When the substitutional In-Rh pair (both on Cu sites) in cubic Cu (Fm-3m) (108-site supercell) is calculated with r2SCAN (remark: this method missed its lab check on indium's pairs in Cu and Ag), the binding energy of the lowest-energy configuration found (positive = attractive) is 0.138 eV.

When the interstitial-interstitial B–O complex in cubic Al (Fm-3m) (108-site supercell, 5.19 Å apart, sharing no host neighbours, B beside 6 Al, O beside 4 Al) is calculated with r2SCAN (remark: not checked against measurements), the E_bind (> 0 attractive, < 0 repulsive) is 0.043 eV.

When one Cr atom on free-standing pristine monolayer h-BN, at 6% biaxial tension is calculated with HSE06+rVV10 on r²SCAN+rVV10 geometries (remark: the same calculation in r2SCAN+rVV10 missed its lab check), the E_ads at the most favorable site, referenced to the isolated atom, positive for binding is 0.24 eV and the ETS − E_free atom for penetration through the sheet is 4.06 eV.

We ran RPBE on r²SCAN+rVV10 geometries on one Au atom adsorbed on 6% biaxially tensile-strained free-standing monolayer h-BN with a single B vacancy (remark: the same calculation in r2SCAN+rVV10 missed its lab check) and found that its E_ads at the most favorable site, referenced to the isolated atom, positive for binding is 3.42 eV, its ETS − E_free atom for penetration through the sheet is -2.97 eV, its energy at the global minimum site vs. adatom on the pristine sheet is -3.51 eV and its transition-state energy for passing through the sheet, relative to an adatom on the pristine sheet is -3.07 eV.